Computed values

ReW2S5Se in Cm, 2D form, 1 layer by SOGGA -> density of states within about 0.2 eV of the Fermi energy 0.488 states/eV per atom